First-principles data

We ran DFT (r2SCAN) on NaTm(SO4)2 in P21/m (temp. 300 K) and found that its median phonon mean free path for heat conduction is 11 nm, its thermal-conductivity-weighted median phonon group velocity is 2.2 km/s and its median phonon scattering time for heat-carrying modes is 4.4 ps.

When wadeite-type K2TiSi3O9 (temp. 300 K) is calculated with DFT (r2SCAN), the median phonon mean free path for heat conduction is 2.6 nm, the thermal-conductivity-weighted median phonon group velocity is 2.8 km/s and the median phonon scattering time for heat-carrying modes is 1.3 ps.

When Hf2FePtSb2 in I-42d (temp. 300 K) is calculated with DFT (r2SCAN), the median phonon mean free path for heat conduction is 71 nm, the thermal-conductivity-weighted median phonon group velocity is 2.4 km/s and the median phonon scattering time for heat-carrying modes is 26 ps.

When FeSeS in P21/c (at 300 K) is calculated with DFT (r2SCAN), the median phonon mean free path for heat conduction is 72 nm, the thermal-conductivity-weighted median phonon group velocity is 3.8 km/s and the median phonon scattering time for heat-carrying modes is 18 ps.

When MnGa2TeO8 in Cmmm (temp. 300 K) is calculated with r2SCAN+U, the median phonon mean free path for heat conduction is 63 nm, the thermal-conductivity-weighted median phonon group velocity is 4.1 km/s and the median phonon scattering time for heat-carrying modes is 12 ps.

When ordered Hf0.75Zr0.25S2 in R-3m (temp. 300 K) is calculated with r2SCAN+rVV10, the median phonon mean free path for heat conduction is 89 nm, the thermal-conductivity-weighted median phonon group velocity is 2.9 km/s and the median phonon scattering time for heat-carrying modes is 41 ps.

When HfAuGa in F-43m (temp. 300 K) is calculated with DFT (r2SCAN), the median phonon mean free path for heat conduction is 110 nm, the thermal-conductivity-weighted median phonon group velocity is 2.2 km/s and the median phonon scattering time for heat-carrying modes is 41 ps.

When terbium nitride in Fm-3m (temp. 300 K) is calculated with DFT (r2SCAN), the median phonon mean free path for heat conduction is 21 nm, the thermal-conductivity-weighted median phonon group velocity is 2.8 km/s and the median phonon scattering time for heat-carrying modes is 8.6 ps.

When BiAlTeO6 in P-31c (at 300 K) is calculated with DFT (r2SCAN), the median phonon mean free path for heat conduction is 22 nm, the thermal-conductivity-weighted median phonon group velocity is 2.4 km/s and the median phonon scattering time for heat-carrying modes is 11 ps.

When AgMgF6 in P-1 (temp. 300 K) is calculated with DFT (r2SCAN), the median phonon mean free path for heat conduction is 20 nm, the thermal-conductivity-weighted median phonon group velocity is 2.9 km/s and the median phonon scattering time for heat-carrying modes is 6.3 ps.

When OsSbSe in P21/c (at 600 K) is calculated with DFT (r2SCAN), the median phonon mean free path for heat conduction is 40 nm, the thermal-conductivity-weighted median phonon group velocity is 2.7 km/s and the median phonon scattering time for heat-carrying modes is 15 ps.

We ran DFT (r2SCAN) on MgHfN2 in Pnma (temp. 300 K) and found that its median phonon mean free path for heat conduction is 190 nm, its thermal-conductivity-weighted median phonon group velocity is 3.2 km/s and its median phonon scattering time for heat-carrying modes is 48 ps.

When PbFCl-type praseodymium oxychloride in P4/nmm (temp. 600 K) is calculated with DFT (r2SCAN), the median phonon mean free path for heat conduction is 4.5 nm, the thermal-conductivity-weighted median phonon group velocity is 2.6 km/s and the median phonon scattering time for heat-carrying modes is 2.1 ps.

When magnesium orthogermanate in Imma (temp. 300 K) is calculated with DFT (r2SCAN), the median phonon mean free path for heat conduction is 96 nm, the thermal-conductivity-weighted median phonon group velocity is 4.7 km/s and the median phonon scattering time for heat-carrying modes is 18 ps.

When Mg2GeS4 in Pnma (temp. 600 K) is calculated with DFT (r2SCAN), the median phonon mean free path for heat conduction is 17 nm, the thermal-conductivity-weighted median phonon group velocity is 3.1 km/s and the median phonon scattering time for heat-carrying modes is 5.1 ps.

We ran r2SCAN+U on SrMnTeO6 in P312 (at 600 K) and found that its median phonon mean free path for heat conduction is 16 nm, its thermal-conductivity-weighted median phonon group velocity is 2.9 km/s and its median phonon scattering time for heat-carrying modes is 5.8 ps.

We ran DFT (r2SCAN) on Sr2Bi2O5 in P21/m (at 300 K) and found that its median phonon mean free path for heat conduction is 45 nm, its thermal-conductivity-weighted median phonon group velocity is 1.8 km/s and its median phonon scattering time for heat-carrying modes is 23 ps.

We ran DFT (r2SCAN) on BaCaAg2P2 in P-3m1 (temp. 300 K) and found that its median phonon mean free path for heat conduction is 15 nm, its thermal-conductivity-weighted median phonon group velocity is 1.9 km/s and its median phonon scattering time for heat-carrying modes is 7.5 ps.

We ran DFT (r2SCAN) on Cu3PtO6 in R3 (at 600 K) and found that its median phonon mean free path for heat conduction is 17 nm, its thermal-conductivity-weighted median phonon group velocity is 3.0 km/s and its median phonon scattering time for heat-carrying modes is 4.9 ps.

We ran r2SCAN+U on Mn3Fe2Ge3O12 garnet (temp. 300 K) and found that its median phonon mean free path for heat conduction is 1.8 nm, its thermal-conductivity-weighted median phonon group velocity is 2.3 km/s and its median phonon scattering time for heat-carrying modes is 0.76 ps.

We ran r2SCAN+U on perovskite erbium orthoferrite (temp. 600 K) and found that its median phonon mean free path for heat conduction is 19 nm, its thermal-conductivity-weighted median phonon group velocity is 2.9 km/s and its median phonon scattering time for heat-carrying modes is 5.3 ps.

When BaSr2O3 in P-3m1 (temp. 300 K) is calculated with DFT (r2SCAN), the median phonon mean free path for heat conduction is 19 nm, the thermal-conductivity-weighted median phonon group velocity is 2.6 km/s and the median phonon scattering time for heat-carrying modes is 8.7 ps.

When RbTmS2 in R-3m (temp. 600 K) is calculated with r2SCAN+rVV10, the median phonon mean free path for heat conduction is 13 nm, the thermal-conductivity-weighted median phonon group velocity is 2.0 km/s and the median phonon scattering time for heat-carrying modes is 6.3 ps.

We ran r2SCAN+U on MoO2Te in P-1 (temp. 300 K) and found that its median phonon mean free path for heat conduction is 15 nm, its thermal-conductivity-weighted median phonon group velocity is 2.6 km/s and its median phonon scattering time for heat-carrying modes is 6.0 ps.